Calculated properties

| crystal | space group | functional | result |
|---|---|---|---|
| Y2NbPt4Ge3 | P-4m2 | r²SCAN | shortest Pt–Ge distance 2.41 Å; shortest Nb–Pt distance 2.58 Å; shortest Y–Ge distance 3.11 Å |
| potassium hexafluorocuprate(III) | P-1, #2 | r²SCAN | shortest Cu–F distance 1.89 Å; shortest K–F distance 2.51 Å |
| AuCu<sub>2</sub>Hf<sub>3</sub> | P4mm, #99 | r²SCAN | shortest Cu–Au distance 2.73 Å; shortest Hf–Cu distance 2.78 Å |
| Ag<sub>2</sub>BiCl<sub>6</sub>Rb | R3, #146 | r2SCAN+rVV10 | shortest Ag–Cl distance 2.65 Å; shortest Bi–Cl distance 2.68 Å; shortest Rb–Cl distance 3.18 Å |